Simulation summary

When tetragonal MoB (-1.5% [001] uniaxial strain) is calculated with optB88-vdW, the N(E) within ~0.2 eV of EF is 0.334 states/eV per atom.